DFT results

Calculations on R-3m Sb2Te2Se(0001) on Cmcm NaAlF4(010) with r²SCAN+rVV10 with HSE06 band edges yield a valence band discontinuity ΔEv (positive if higher in Sb2Te2Se) of 5.23 eV and a conduction band discontinuity ΔEc (positive if higher in Sb2Te2Se) of -3.86 eV.
Calculations on a film of trigonal GaPO4(0001) on rhombohedral ZnPdF6(0001) with r²SCAN+rVV10 with HSE06 band edges yield a valence band discontinuity ΔEv (positive if higher in GaPO4) of 1.86 eV and a conduction band discontinuity ΔEc (positive if higher in GaPO4) of 4.67 eV.
With r²SCAN+rVV10, we obtain for the rhombohedral BiFeO3(11-20)/cubic AlSb(110) interface an interface separation energy of 1.33 J m-2, a shortest nearest-neighbor distance across the interface of 1.75 Å and an interface dipole of -1.46 eV.
Calculations on Mg(OH)2 on MoSeTe with r²SCAN+rVV10 with HSE06 band edges (remark: this method failed a lab check: barrier for holes) yield a valence band discontinuity ΔEv (positive if higher in MoSeTe) of 0.736 eV.
Calculations on the α-W(111)/Ruddlesden-Popper Ca3Ti2O7(100) interface with r²SCAN+rVV10 yield a shortest nearest-neighbor distance across the interface of 1.95 Å and an interface dipole of 2.64 eV.
With r²SCAN+rVV10 with HSE06 band edges, we obtain for a film of matlockite-type PbBrF(001) on trigonal BaMg2Sb2(0001) a valence band discontinuity ΔEv (positive if higher in PbBrF) of -3.51 eV and a conduction band discontinuity ΔEc (positive if higher in PbBrF) of -1.41 eV.
With r2SCAN, we obtain for Sc3MgIn4 (I4/mmm) (remark: the magnetic order is undecided) a maximum local magnetic moment of 0.38 μB, a volume magnetization μ0M of 0.06 T, an absolute value of the spin polarization at EF of 10 % and an energy gain of the FM state over the most stable alternative spin configuration of 1 meV per magnetic atom.
With HSE06+SOC, we obtain for an InxAl1−xP (x = 0.25)/GaP heterostructure grown on GaAs0.5625P0.4375(001) a conduction band discontinuity ΔEc (positive if higher in GaP) of 0.165 eV, a valence band discontinuity ΔEv (positive if higher in In0.25Al0.75P) of -0.494 eV, a calculated bandgap of In0.25Al0.75P of 2.20 eV and a calculated bandgap of GaP of 1.87 eV.
Calculations on a film of orthorhombic YAlO3(001) on orthorhombic BaI2(100), fit 3 with r²SCAN+rVV10 with HSE06 band edges yield a valence band discontinuity ΔEv (positive if higher in YAlO3) of -1.17 eV and a conduction band discontinuity ΔEc (positive if higher in YAlO3) of 2.29 eV.
With r²SCAN+rVV10, we obtain for 1L-InOCl/1L-MoSTe an interlayer binding energy of 12.0 meV/Å^2, an interlayer spacing of 3.63 Å and an interface dipole of 0.330 eV.
With r²SCAN+rVV10, we obtain for I4/mmm In(101) on Fm-3m VH2(111) an interface separation energy of 1.16 J m-2, a shortest nearest-neighbor distance across the interface of 2.13 Å and a CPD of -0.544 eV.
With a dielectric-dependent hybrid+SOC, we obtain for a SrTiO3/CaHfO3 heterostructure grown on SrTiO3(001) (remark: this method failed a lab check: barrier for electrons) a conduction band discontinuity ΔEc (positive if higher in CaHfO3) of 2.59 eV.
With r²SCAN+rVV10, we obtain for the orthorhombic SrGd2O4(001)/orthorhombic Sr2Ta2O7(010) interface an interface separation energy of 0.851 J m-2, a shortest nearest-neighbor distance across the interface of 2.33 Å and an interface dipole of 0.572 eV.
Calculations on the hexagonal Tb(0001)/hexagonal NbSi2(0001) interface with r²SCAN+rVV10 yield an interface separation energy of 3.33 J m-2, a shortest nearest-neighbor distance across the interface of 2.68 Å and a CPD of -0.726 eV.
Calculations on Pd(001)/bixbyite-type In2O3(110) with r²SCAN+rVV10 with HSE06 band edges yield an electron barrier height of 0.274 eV.
Calculations on a film of orthorhombic Zn2SnO4(001) [spinel (100)] on tetragonal Cu2CdSiTe4(001) with r²SCAN+rVV10 with HSE06 band edges yield a valence band discontinuity ΔEv (positive if higher in Zn2SnO4) of -1.96 eV and a conduction band discontinuity ΔEc (positive if higher in Zn2SnO4) of -0.281 eV.
Calculations on a film of tetragonal TiAl(110) on cubic antiperovskite Ca3PN(110) with r²SCAN+rVV10 with HSE06 band edges (remark: this method failed a lab check: a barrier's change between two metals on one substrate) yield an electron barrier height of 1.59 eV and a hole barrier height of 0.0323 eV.
Calculations on the cubic HfRu(100)/PbFCl-type NdOCl(001) interface with r²SCAN+rVV10 (remark: this method failed a lab check: work of separation) yield an interface separation energy of 0.920 J m-2.
Calculations on In0.3125Ga0.6875As0.3125Sb0.6875/InAs0.9375Sb0.0625 on InAs0.9375Sb0.0625(001) with HSE06+SOC yield a valence band discontinuity ΔEv (positive if higher in In0.3125Ga0.6875As0.3125Sb0.6875) of 0.411 eV and a calculated bandgap of InAs0.9375Sb0.0625 of 0.207 eV.
Calculations on the tetragonal MoO2(101)/orthorhombic AuSn4(001) interface with r²SCAN+rVV10 yield an interface separation energy of 0.907 J m-2 and a shortest nearest-neighbor distance across the interface of 2.45 Å.
Calculations on the face-centered cubic Ag(110)/hexagonal InGaO3(11-20) interface, fit 2 with r²SCAN+rVV10 (remark: this method failed a lab check: work of separation) yield an interface separation energy of 1.21 J m-2.
With r²SCAN+rVV10, we obtain for the orthorhombic BaBr2(001)/cubic GeTe(100) interface an interface separation energy of 0.347 J m-2, a shortest nearest-neighbor distance across the interface of 3.06 Å and an interface dipole of -0.0523 eV.
With r²SCAN+rVV10 with HSE06 band edges, we obtain for In(101)/SrHfO3(001) an electron barrier height of 1.86 eV.
With r²SCAN+rVV10, we obtain for the orthorhombic CaTiO3(010)/monoclinic AlGa3N4(010) [wurtzite (11-20)] interface an interface separation energy of 2.60 J m-2, a shortest nearest-neighbor distance across the interface of 1.90 Å and an interface dipole of 0.0302 eV.